Computed values

1. cubic As1 B1 (space group F-43m), Be diffusing interstitially, zinc-blende, 2+ charge state: DFT-r2SCAN E_m (3D) 1.22 eV
2. cubic Rh (space group Fm-3m), migration of the Al_Rh–v_Rh pair, fcc: DFT-r2SCAN E_m (3D) 1.62 eV, highest saddle-point energy for solute jumps 0.76 eV, activation energy for diffusion 3.46 eV, single-vacancy formation energy 1.81 eV, binding energy of the solute-vacancy pair (positive when bound) -0.03 eV
3. ZnSe (space group F-43m), Cl migration by the vacancy mechanism, zinc-blende, on Se's site, paired with a vacancy of Se, charge +3: DFT-r2SCAN (remark: The guest and the vacancy have formal charges of one sign, so they may repel, and be kept together only by the definition) E_m (3D) 1.48 eV, highest saddle-point energy for solute jumps 0.66 eV
4. Al1 La1 O3, La diffusion via vacancies, rhombohedral, 3- charge state: DFT-r2SCAN (remark: In 80 sites r2SCAN's value is 5.07 eV, so it may not be converged with the cell's size; not checked against measurements) 1NN hop barrier (d = 3.79 Å) 4.74 eV
5. Hf1 O2, O diffusion via vacancies, polar orthorhombic, 2+ charge state: RPA+ on HSE06's orbitals (remark: not checked against measurements) migration energy for a next-nearest-neighbour jump of 2.54 Å 0.53 eV
6. ZnS, Sb migration by the interstitial mechanism, zinc-blende, charge +1: DFT-r2SCAN (remark: this method missed its lab check) E_m (3D) 0.83 eV
7. Al1 N1, Al diffusion via vacancies, wurtzite, 3- charge state: RPA+ on r2SCAN's orbitals (remark: not checked against measurements) 1NN hop barrier (d = 3.07 Å) 2.47 eV
8. Mg1 O1, migration of the F_O–v_O pair, rock-salt, 1+ charge state: DFT-r2SCAN (remark: At the highest saddle the closed shell isn't the lowest electronic state; this method missed its lab check) E_m (3D) 4.31 eV
9. ZnTe, Br migration by the interstitial mechanism, zinc-blende, charge +1: RPA+ on r2SCAN's orbitals (remark: The final single points moved r2SCAN's barrier by -0.15 eV, so it depends on the k-points, or on which electronic state a run finds; this method missed its lab check) E_m (3D) 0.53 eV
10. hexagonal C1 Si1 (space group P63mc), Sb diffusing interstitially, 4H, 3+ charge state: DFT-r2SCAN migration barrier in the (0 0 1) plane 3.79 eV, migration barrier ΔE_m in all three dimensions (upper limit) 4.04 eV
11. In2O3, Zn migration by the interstitial mechanism, bixbyite, charge +2: RPA+ on HSE06's orbitals (remark: this method missed its lab check) E_m (3D) 0.52 eV
12. Al2O3, Ge migration by the interstitial mechanism, corundum, charge +4: DFT-r2SCAN (remark: this method missed its lab check) E_m (3D) 3.48 eV
13. trigonal Ge1 O2 (space group P3121), Br diffusing interstitially, α-quartz, 1+ charge state: DFT-HSE06 migration barrier height along [0 0 1] 1.00 eV
14. O3 Sc2, Li diffusing interstitially, bixbyite, 1+ charge state: DFT-HSE06 (remark: this method missed its lab check) E_m (3D) 0.54 eV
15. hexagonal Ga1 Hf1 Ni1 (space group P-62m), Ga diffusing interstitially, path: the easiest: r2SCAN on a learned potential's paths activation energy for migration 0.02 eV
16. orthorhombic N2 O1 Si2 (space group Cmc21), Sb diffusing interstitially, orthorhombic, 1+ charge state: DFT-HSE06 migration barrier height along [0 0 1] 1.01 eV
17. Mg1 S1, S diffusion via vacancies, rock-salt, 2+ charge state: DFT-r2SCAN (remark: not checked against measurements) 1NN hop barrier (d = 3.68 Å) 1.87 eV
18. Ba3SrTi4O12 (space group I4mm), Ba migration by the vacancy mechanism, charge: 2, path: the easiest: r2SCAN on a learned potential's paths activation energy for migration 4.46 eV
19. YOF (space group R-3m), Zn migration by the interstitial mechanism, rhombohedral, charge 0: DFT-HSE06 migration barrier in the (0 0 1) plane 0.90 eV
20. Si (space group Fd-3m), B migration by the interstitial mechanism, diamond-cubic, charge -1: DFT-r2SCAN E_m (3D) 0.56 eV
21. hexagonal B1 N1 (space group P63/mmc), Ag diffusing interstitially, hexagonal, neutral charge state, unpaired electrons: 1: DFT-r2SCAN migration barrier in the (0 0 1) plane 0.08 eV
22. RbCl, Rb migration by the vacancy mechanism, rock-salt, charge -1: CCSD(T) embedded in RPA+ 1NN hop barrier (d = 4.68 Å) 0.68 eV
23. cubic Al1 As1 (space group F-43m), migration of the Ti_Al–v_Al pair, zinc-blende, 2- charge state: DFT-r2SCAN E_m (3D) 1.69 eV, highest saddle-point energy for solute jumps 0.77 eV
24. Ga1 P1, Co diffusing interstitially, zinc-blende, neutral charge state, unpaired electrons: 1: DFT-HSE06 (remark: The search reached its limit of time before it had tried every likely hop, so a lower path is likelier than usual) E_m (3D) 0.35 eV